With PBEsol, we obtain for the (100) surface of CsKPdH4 (I-4m2) (6.1 Å film) a valence band maximum below the vacuum level of 4.46 eV.
With HISS, we obtain for the CuHgInTe3 (010) surface (Cm) (6.7 Å slab) a valence band maximum below the vacuum level of 5.50 eV.
Calculations on the Na2Cu2ZrS4 (001) surface (C2/m) (6.5 Å slab) with r2SCAN yield a valence band maximum below the vacuum level of 2.66 eV.
Calculations on a sheet of InGa5TeSe5 with SOGGA (remark: doubtful) yield a valence band maximum below the vacuum level of 5.54 eV.
Calculations on the CsNa2H3 (100) surface (Immm) (8.2 Å slab) with PBEsol yield a valence band maximum below the vacuum level of 3.94 eV.
With PBEsol, we obtain for the NaMg2InSe4 (100) surface (I-42m) (9.4 Å slab) a valence band maximum below the vacuum level of 5.46 eV.
Calculations on the (110) surface of MgCuP (F-43m) (4.1 Å film) with LDA yield a valence band maximum below the vacuum level of 3.78 eV.
With vdW-DF2, we obtain for the Tl5Cl3Br2 (010) surface (C2/m) (6.6 Å slab) a valence band maximum below the vacuum level of 5.94 eV.